First-principles data

At the r2SCAN meta-GGA level, Ti₂₈N₃₃ (space group Fmmm, No. 69) shows a volume of 10.0 Å³ per atom.

At the r2SCAN meta-GGA level, K₂BaHfW₂O₉ (space group P3m1, No. 156) shows a volume of 13.0 Å³ per atom.

At the r2SCAN meta-GGA level, Ni3Ga2Si (space group P-3m1) shows a volume of 11.5 Å³ per atom.

At the r2SCAN meta-GGA level, Rb₂BeSiS₄ (space group C2/c, No. 15) shows a density of 2.89 g/cm³, an energy above competing phases of 42 meV/atom and a cohesive energy of 3.98 eV/atom.

According to r2SCAN meta-GGA, the (001) facet of Li₃BiSn₂O₈ (space group P4₃2₁2, No. 96) (on: anion) has an adsorption energy of H on an anion of -2.43 eV.

According to r2SCAN meta-GGA, SrLaIr₄ (space group R-3m, No. 166) has a density of 14.45 g/cm³, an energy above competing phases of 19 meV/atom, a cohesive energy of 6.26 eV/atom and a states at Fermi level of 1.05 per eV per atom.

According to r2SCAN meta-GGA, CaTa2O6 (space group Amm2) has a bulk modulus of 206 GPa.

According to r2SCAN+rVV10, Sc₂TeSe₂ (space group C2, No. 5) has a bulk modulus of 51 GPa.

At the r2SCAN meta-GGA level, Y₂Co₃Ru₃B₄ (space group P6/mmm, No. 191) shows a volume of 11.9 Å³ per atom.

According to RPBE, the (001) facet of Fe₆RuPd (space group P4mm, No. 99) (slab: large) has an adsorption energy of N by RPBE of -0.68 eV, an adsorption energy of O by RPBE of 0.01 eV and an adsorption energy of N less that of O by RPBE of -0.69 eV.

At the r2SCAN meta-GGA level, ScNbNi6 (space group P-6m2) shows a shear modulus of 85.3 GPa and a Young's modulus of 224 GPa.

At the DFT-LDA level, the (20-21) facet of Sc₂HfCO₂ (space group P6₃/mmc, No. 194) shows a surface energy of 1.95 J/m².

According to r2SCAN meta-GGA, LiSr4Pt6AlF36 (space group P1) has a bulk modulus of 21 GPa.

At the r2SCAN+rVV10 level, magnesium selenide (space group I4/m, No. 87) shows a shear modulus of 40 GPa and a Young's modulus of 99 GPa.

At the r2SCAN+rVV10 level, W2TeSe2S (space group P3m1) shows a bulk modulus of 52 GPa.

At the HSE06 hybrid DFT level, BiSbSe₂S (space group C2/m, No. 12) shows a theoretical least direct gap of 1.49 eV and a theoretical band gap with spin-orbit coupling of 0.89 eV.

At the r2SCAN+rVV10 level, Y₂In₁₂Sn₁₀PTe₂₃ (space group Imm2, No. 44) shows a volume of 30.5 Å³ per atom.

At the r2SCAN meta-GGA level, Zn₆Ga₁₀Ge₉N₂₆ (space group P3, No. 143) shows a density of 5.95 g/cm³, an energy above competing phases of 43 meV/atom and a cohesive energy of 4.25 eV/atom.

According to r2SCAN+rVV10, LaCu₃ (space group Cmcm, No. 63) has a density of 7.93 g/cm³, an energy above competing phases of 50 meV/atom, a cohesive energy of 4.26 eV/atom and a states at Fermi level of 0.69 per eV per atom.

According to r2SCAN meta-GGA, the (10-10) facet of columbium carbide (space group P6₃/mmc, No. 194) (remark: on (10−10), with the saddle 0.38 eV below the gas) has a barrier to splitting gaseous H2O in r2SCAN of 0.00 eV.

According to r2SCAN meta-GGA, K8Zn4Ge4O15(O2) (space group P21) has a depth of the self-trapped hole's level of 2.86 eV and a hole self-trapping energy of 1.39 eV.

According to r2SCAN+U, Mg₃V₂O₅ (space group C2/m, No. 12) has a volume of 9.6 Å³ per atom.

At the r2SCAN meta-GGA level, HfSb (space group P2₁3, No. 198) shows a density of 11.29 g/cm³, an energy above competing phases of 12 meV/atom, a cohesive energy of 5.07 eV/atom and a states at Fermi level of 0.40 per eV per atom.

At the r2SCAN meta-GGA level, CoReN2 (space group P-6) shows a largest atomic moment of 1.93 μB, a magnetisation of 0.00 T and a lead of parallel spins over the best other order of -7 meV per magnetic atom.